Simulation summary

Task: estimate the RPBE result for a titanium adatom on iridium (100) (remark: the same calculation in r2SCAN+rVV10 missed its lab check on barriers).
Answer: adatom migration barrier for hopping in the most favourable direction 0.928 eV and surface exchange barrier 1.385 eV

Task: estimate the r2SCAN+rVV10 result for the Co monomer on Ru(0001) with a quarter of the first-layer atoms replaced by W (remark: not checked against measurements; the added element's arrangement is assumed).
Answer: adatom migration barrier for hopping in the most favourable direction 0.267 eV

Task: estimate the DFT-PBEsol result for the Co monomer on Cu(111) with a quarter of the first-layer atoms replaced by Mo (remark: not checked against measurements; a lower route may have been missed; functionals disagree on its spin; the added element's arrangement is assumed).
Answer: adatom migration barrier for hopping in the most favourable direction 0.441 eV and surface exchange barrier 0.676 eV

Q: What does r2SCAN+rVV10 give for a single Ag adatom on Ta(100) (remark: this method missed its lab check on barriers)?
A: The adatom migration barrier for hopping in the most favourable direction is 0.534 eV.